According to PBEsol, TiSiO4 in Cmmm has a conduction-band effective mass of 0.82 m0.

According to rev-vdW-DF2, Ge<sub>4</sub>SSe<sub>3</sub> in Pm ((001) biaxial strain, ε = +2.4%) has a conduction-band effective mass of 0.26 m0.

At the PBE level, SnCdZn4O6 in Cm (remark: doubtful: the gap is so narrow that the bands may be inverted) shows a conduction-band effective mass of 0.46 m0.

According to PBE, GaAlN<sub>2</sub> in P3m1 (+2.4% biaxial (0001) strain at constant perpendicular cell length) has a conduction-band effective mass of 0.21 m0.

According to PBE, LiBiI<sub>4</sub> in Imma has a conduction-band effective mass of 0.40 m0.

According to PBEsol, rock-salt PbSe in Fm-3m has a conduction-band effective mass of 0.12 m0. Experiment gives it an electron mass of 0.048 m_e (NaCl type, density-of-states, single valley).

According to TASK, HfSiO<sub>4</sub> in P2<sub>1</sub>/c (remark: doubtful) has a conduction-band effective mass of 1.34 m0.

At the SCAN level, Ba<sub>3</sub>HfZr<sub>2</sub>O<sub>9</sub> in P4/mmm shows a conduction-band effective mass of 0.52 m0.

At the revTPSS level, PbSnTi2O6 in P4/mmm (remark: doubtful) shows a conduction-band effective mass of 0.65 m0.

At the PBEsol level, Ti<sub>2</sub>N<sub>2</sub>O in Cmc2<sub>1</sub> shows a conduction-band effective mass of 0.91 m0.

According to PBEsol, PbCa<sub>2</sub>F<sub>6</sub> in P-3m1 has a conduction-band effective mass of 0.73 m0.

According to LDA, YSc<sub>2</sub>Ga<sub>2</sub>N<sub>5</sub> in Imm2 (+1.6% uniaxial strain parallel to [001]) has a conduction-band effective mass of 0.30 m0.

According to PBE+D3(BJ), WMo3S6Se2 in Cm (+3% biaxial strain in the (100) plane) has a conduction-band effective mass of 0.64 m0.

According to r2SCAN, Li2HgI4 in I-4 has a conduction-band effective mass of 0.50 m0.

According to r2SCAN, a freestanding sheet of ScCl<sub>3</sub> has a conduction-band effective mass of 4.52 m0.

At the PBE level, C2SiN4 in Cc (+2.25% shear strain between [010] and [001]) (remark: doubtful: the k-points may have missed a band edge, or a crossing of bands) shows a conduction-band effective mass of 1.26 m0.